Simulation summary

r2SCAN meta-GGA predicts that Sr5Al2Bi [I4/mcm] has a first-neighbor distance r(Al–Al) of 2.65 Å, a shortest Sr–Al bond length of 3.37 Å and a shortest Sr–Bi bond length of 3.64 Å.